DFT results

[CCSD(T)//ωB97X-D3(BJ)] electron-attachment-induced PF3 loss from gas-phase Mo(CO)(PF3) giving Mo(CO)⁻ (remark: not checked against measurements; some of this molecule's thresholds have a large triples correction; a ground state's spin is unsure): thermodynamic threshold energy at 0 K = 0.57 eV
[HSE06 hybrid DFT] GaN, Ga vacancy paired with a F interstitial defect, charge +1, spin 3/2, about C3v symmetry, nucleus: F with 1 N at 1.46 Å, part of the defect, 2.58 Å from the atom with the most spin (remark: a state with opposed spins is lower; the ground state is unsure): net unpaired spin inside the atomic Voronoi polyhedron = 0.068 electrons, s-orbital spin population in the atom's PAW sphere = 0.005 electrons, p-projected spin magnetization within the atom's PAW sphere = 0.036 electrons
[HSE06 on r2SCAN geometries] 4H-SiC (P63mc) with Te on 2.78% of the Si sites (1.3×10²¹ cm⁻³), periodic array of neutral dopants, site beside 4 C (quasi-cubic), at the undoped r2SCAN lattice, site symmetry m, no spin-orbit coupling (remark: not checked against measurements; another form is close in energy, and other methods may prefer it): calculated HOMO–LUMO gap of the doped supercell over the sampled k-points = 0.872 eV
[optB86b-vdW on r2SCAN geometries] TaSi2 in P6222, hexagonal, Ru replacing Ta, rich limits set by the pure elements or spontaneous vacancies, ignoring other compounds (remark: not checked against measurements): dissolution energy of Ru from bulk Ru (Ta-rich) = 0.74 eV, dissolution energy of Ru from bulk Ru (Si-rich) = -0.62 eV
[r2SCAN meta-GGA] amorphous In-Ga oxide (In:Ga = 1:1), Ga atom (bonded to 4 O; 3.57 Å from the defect) at an O vacancy (charge +2; the missing O was bonded to 2 In and 1 Ga; nearest metals In at 2.1 Å, In at 2.7 Å, Ga at 3.0 Å, Ga at 3.1 Å and Ga at 3.2 Å) (remark: not checked against measurements; a learned potential made the glass; includes a lasting rearrangement of the glass; without the cell's charged background, about 0.2 eV higher per unit of positive charge; with the core hole its sign may differ): initial-state Ga 1s core-level shift (CLS) from the mean Ga binding energy in the defect-free film = -0.08 eV, defect-induced initial-state shift in the Ga 1s binding energy of the same atom = -0.23 eV
[ωB97M-V//ωB97X-D3(BJ)] gas-phase dissociation Sb(vinyl)⁻ → Sb⁻ + C2H3 (remark: not checked against measurements): dissociation energy (T = 0 K) = 2.62 eV
[r2SCAN meta-GGA] a-InGaZnO4 (low density, 4.75 g/cc), In atom (neighbours O at 2.04, 2.09, 2.13, 2.19 and 2.22 Å; nearest metal Ga at 2.95 Å; 4.76 Å from the defect) at an O vacancy (charge +1; the missing O was bonded to 3 In; nearest metals In at 2.2 Å, In at 2.3 Å, In at 3.0 Å, Zn at 3.2 Å and In at 3.7 Å) (remark: not checked against measurements; a learned potential made the glass; this method's Ga and In couplings were 30 to 70% too small in two measured radicals; the isotropic part lacks core polarization; this form is never the stable one in HSE06): A_iso(¹¹⁵In) = 205 MHz, smallest-magnitude eigenvalue of the In-115 hyperfine matrix = 203 MHz, principal value of A(¹¹⁵In) with the second-largest magnitude = 203 MHz, ¹¹⁵In hyperfine coupling tensor principal component (largest in magnitude) = 210 MHz
[r2SCAN+rVV10 with PBEsol's Born charges and ε∞] perovskite polymorph of SrZrO3, (001) film at +1% biaxial strain, space group Pnma, pseudocubic axes a ≤ b, single domain at 0 K and fixed strain (remark: not checked against measurements): secant permittivity along the film normal between ±1 MV/cm = 33.6, induced OOP polarization at a bias field of 1 MV/cm = 2.89 μC/cm², out-of-plane energy storage density at 1 MV/cm = 1.45 J/cm³
[CCSD(T)//PBE0-D3(BJ)] the gas-phase reaction Rh(EtCp)(cod) + H2 → RhH(cod) + EtCpH, cod: 1,5-cyclooctadiene (remark: not checked against measurements; the saddle lies below the separated products; oxidative addition wasn't searched): one-step activation enthalpy at 298 K relative to the separated reactants = 171.8 kJ mol⁻¹
[r2SCAN+rVV10 with PBEsol's Born charges and ε∞] Be-alloyed rock-salt MgO containing 2 Be in place of Mg per 16 formula units, one quasi-random cell, (111) film at 0% biaxial strain, space group Cm, pseudocubic axes a ≤ b ≤ c, single domain at 0 K and fixed strain (remark: not checked against measurements; r2SCAN+rVV10 misses the rise in permittivity seen in real (Be,Mg)O films): secant permittivity along the film normal between ±1 MV/cm = 9.50, induced OOP polarization at a bias field of 1 MV/cm = 0.75 μC/cm², out-of-plane energy storage density at 1 MV/cm = 0.38 J/cm³
[LAK + Boltzmann transport with a constant relaxation time] Al2CuMg in Cmcm, r2SCAN structure, axes a < c < b (remark: the same calculation in r2SCAN missed its lab check on Hall coefficients for a constant mean free path): ordinary Hall effect (OHE) coefficient in a weak a-axis magnetic field at 295 K (negative for electrons) = 1.28 ×10⁻¹⁰ m³/C, weak-field ordinary Hall coefficient at 295 K with the magnetic field along the b axis = 1.95 ×10⁻¹⁰ m³/C, normal Hall coefficient at 295 K in a weak magnetic field parallel to c (negative for n-type conduction) = 2.38 ×10⁻¹⁰ m³/C, directionally averaged low-field Hall coefficient R0 at T = 295 K = 1.87 ×10⁻¹⁰ m³/C
[HSE06 hybrid DFT] GaAs, Rh replacing Ga (remark: unreliable, as a larger cell changes the relaxation energy greatly): average phonon energy ⟨ħω⟩ for hole trapping at a defect of charge -1 = 22 meV
[LDA on r2SCAN geometries] Ag in Fm-3m, cubic, slip by 1/6[11-2] on the (111) plane, under 3% compressive strain along the plane's normal, counting the work against that constant stress (remark: not checked against measurements): unstable stacking fault energy γ_usf with relaxation only normal to the slip plane = 173 mJ/m², generalised stacking fault energy at complete slip, with relaxation restricted to the normal direction = 34.9 mJ/m²
[r2SCAN-D4//ωB97X-D3(BJ)] electron-attachment-induced OH loss from gas-phase SbO(OH) giving SbO⁻ (remark: not checked against measurements): thermodynamic threshold energy at 0 K = 1.99 eV
[transition-state theory on optB88-vdW//r2SCAN+rVV10] amorphous Si3N4 with 4.3 NH2 and 4.3 NH per nm², reaction N-H* + Ru(tmm)(CO)3 → N-Ru(CO)3(tmm·H)* (Ru(tmm)(CO)3 = tricarbonyl(trimethylenemethane)ruthenium) at a full inhibitor layer of butylamine (bound by BuNH2 → C4H11N*; 1.7 per nm²), 1.16 nm² cell, gas at 10 Pa (remark: not checked against measurements; a higher saddle may lie on the way; an unconfirmed saddle; its edge-sharing tetrahedra may be unusually reactive; one patch of a glass that a learned potential made; the slab has a lower form; with estimated vibrations): Arrhenius activation energy Ea with the adsorbed state as initial state, T = 250 °C = 1.21 eV, log10 of the forward rate constant from the adsorbed state (s⁻¹) at 250 °C = 0.6, log10 of the forward rate per site in s⁻¹ at 250 °C, ignoring the reverse reaction = -4.4
[r2SCAN meta-GGA] an extra In atom in amorphous W2N, relaxed from the largest voids, mean over sites (remark: this method missed its lab check; a learned potential made the glass; other atoms move most in some hops; the glass settled further at some sites; single hops understate the barrier to diffusion): single-hop diffusion barrier, easiest hop = 2.75 eV, E_sol(TS) of the lowest-barrier hop, ref. bulk In = 3.95 eV
[harmonic transition-state theory on r2SCAN+rVV10//rev-vdW-DF2] splitting of CH3OH* into CH3* and OH* on the (111) face of rhodium with preadsorbed chlorine at 6.0 × 10¹⁴ cm⁻², 1.01 nm² cell (remark: the same calculation in rev-vdW-DF2 missed its lab check on clean surfaces' barriers; the slab's lower magnetic state isn't used): log10 of the forward rate constant in s⁻¹ at 200 °C = -7.3, log10 of the forward rate constant in s⁻¹ at 300 °C = -3.9, log10 of the forward rate constant in s⁻¹ at 400 °C = -1.5, log10 of the reverse rate constant in s⁻¹ at 300 °C, per site at unit coverages = -2.2, common logarithm of the reaction probability per surface collision from the gas phase at 300 °C, layer blocking not included = -12.8
[r2SCAN+rVV10] clean Ir(111), C atom (in CO; bonded to O, and to Ir of the surface; one of 2 alike) of reacted Cr(CO)6 (split into C4CrO4 (on Ir) and 2 × CO (on Ir)), coverage 0.98 per nm² (remark: other products may be lower): bond distance R(C–O) = 1.15 angstrom, C–Ir(surf) bond length = 1.84 angstrom, height h above the top non-H atom of the adsorbate-free slab = 2.1 angstrom
[r2SCAN meta-GGA] Ti2AlN in P63/mmc, H trapped at a vacancy of Ti, H next to 1 Al and 2 Ti: energy quantum of the softest of the three localised hydrogen vibrations with the host held fixed = 112 meV, ħω_2 of H in the frozen host (ω1 ≤ ω2 ≤ ω3) = 159 meV, highest vibrational mode energy ħω of H (host atoms fixed) = 186 meV
[PBEsol on rescaled r2SCAN geometries] RuAl in Pm-3m, free-standing 0.75 nm thick (100) film, 5 atomic layers, both faces Al-terminated, with 5.6 Cl atoms/nm² adsorbed in an ordered layer on the top face (remark: this method missed its lab check on elements' work functions): (Φ_top + Φ_bottom)/2 = 4.59 eV
[r2SCAN meta-GGA] amorphous oxide with a metal composition of In:Ga:Zn = 2:1:3, In atom (with a share of the trapped electrons; neighbours O at 2.08, 2.17, 2.21 and 2.29 Å; nearest metal In at 2.82 Å; 2.67 Å from the defect) at interstitial H (charge -1; as a hydroxyl; nearest metals Zn at 2.4 Å, Ga at 2.5 Å, In at 2.7 Å, In at 2.7 Å and In at 2.7 Å) (remark: a learned potential made the glass; metals trap two of the electrons, and in HSE06 such forms are almost never as stable as charge +1; includes a lasting rearrangement of the glass): sphere-projected s population difference for the same atom (defective minus defect-free) = 0.12
[r2SCAN+rVV10] bare C54-TiSi2(001) slab, reaction HfCl4 → HfCl3* + Cl* at a full inhibitor layer of bis(dimethylamino)dimethylsilane (bound by SiMe2(NMe2)2 → SiC4H12N* + C2H6N*; 1.3 per nm²), 1.57 nm² cell (remark: not checked against measurements; other bonds change too; the slab has a lower form): reaction energy to the adsorbed products, relative to the separated reactants = -3.11 eV
[HSE06 hybrid DFT] Lu5Ni2In4 in Pbam, orthorhombic, r2SCAN structure, axes c < a < b: average Fermi velocity = 5.43 ×10⁵ m/s
[CCSD(T)//PBE0-D3(BJ)] the gas-phase reaction InMe(NH2)2 → InMe(NH2) + NH2 (remark: not checked against measurements): bond dissociation enthalpy (BDE) at 298 K = 309.9 kJ mol⁻¹